Simulation summary

According to r2SCAN+rVV10, V_O near the interface of amorphous HfO2 deposited on monolayer WSe2 (5.0 Å deep in the a-HfO2 layer measured from interface 2, bonded to 3 Hf) (remark: one site in one model; shallow levels aren't counted; the defect moves or rebonds away from this site; a lower structure may be missing) has a stable charge state across the band gap of monolayer WSe2 of 2 e.